Task: estimate the r2SCAN result for Pu3Pa2CeN6 [C2/m].
Answer: magnetization 0.96 T and spin polarization at the Fermi level -28 %

Task: estimate the r2SCAN result for YPt5Ge2 [Immm] (remark: metallic, and in good metals electrons carry most of the heat).
Answer: bulk-to-shear modulus ratio 3.30, longitudinal speed of sound 4.11 km s⁻¹, transverse sound velocity 1.91 km s⁻¹, mean acoustic wave velocity 2.15 km s⁻¹, characteristic Debye temperature Θ 248 K and lower limit of lattice thermal conductivity 0.66 W/m·K

Task: estimate the r2SCAN result for PuPO4F [Pnma].
Answer: density-of-states mass of conduction electrons 6.3 m₀, effective conduction band density of states (300 K) 4e+20 per cm³, energy offset of the next same-spin conduction band 0.00 eV, opposite-spin CB edge relative to the overall CB minimum 1.03 eV, effective hole mass 2.7 m₀ and valence band DOS mass 3.4 m₀

Task: estimate the r2SCAN result for PtIrZrMg [I-4m2].
Answer: ε′(633 nm) -3.7 and Im(ε) at 633 nm 19